First-principles data

1. gallium mononitride (GaN), defect pair of P replacing N and S replacing N, charge state +1, C1 symmetry: PBEsol at r²SCAN's lattice interatomic distance d_P–Ga from the defect P, averaged over 4 adjacent Ga atoms 2.198 Å